{"compound": "skutterudite Ru4LaP12", "method": "r2SCANh", "magnetic moment per atom [Bohr magnetons per atom]": 0.0}
{"compound": "CuFeSe2", "space_group": "P-42m", "method": "LAK", "remark": "in its own antiferromagnetic order", "magnetic moment per atom [Bohr magnetons per atom]": 0.0}
{"compound": "YbAs", "space_group": "Fm-3m", "method": "B3LYP", "magnetic moment per atom [Bohr magnetons per atom]": 0.1}
{"compound": "cubic AlTiNi2", "space_group": "Fm-3m, no. 225", "method": "revPBE+D3", "magnetic moment per atom [Bohr magnetons per atom]": 0.0}
{"compound": "Li3NiCoMnO6", "space_group": "C2", "method": "HSEsol", "remark": "in its own antiferromagnetic order", "magnetic moment per atom [Bohr magnetons per atom]": 0.0}
{"compound": "cubic gadolinium hexaboride", "space_group": "Pm-3m, no. 221", "method": "vdW-DF3-opt2", "remark": "in its own antiferromagnetic order", "magnetic moment per atom [Bohr magnetons per atom]": 0.0}
{"compound": "tetragonal titanium dodecaberyllide", "method": "HSEsol", "magnetic moment per atom [Bohr magnetons per atom]": 0.0}
{"compound": "Gd5Si3", "space_group": "P63/mcm", "method": "revPBE+D3", "magnetic moment per atom [Bohr magnetons per atom]": 4.7}